First-principles data

## amorphous InGaZnO4 cooled from the melt at 3 K/ps, O atom (bonded to 1 In, 1 Ga and 1 Zn; 3.29 Å from the defect) at an O vacancy holding two H (charge +2; as one H on metal and a hydroxyl; the missing O was bonded to 1 In, 1 Ga and 1 Zn; nearest metals In at 2.0 Å, Ga at 2.0 Å, Zn at 2.5 Å, Zn at 2.9 Å and Ga at 2.9 Å)
r²SCAN results
remark: such values missed their lab check; a learned potential made the glass; the sign means little, as η is near 1
¹⁷O NMR quadrupolar coupling parameter C_Q: 3.42 MHz
quadrupolar asymmetry parameter ηQ: 1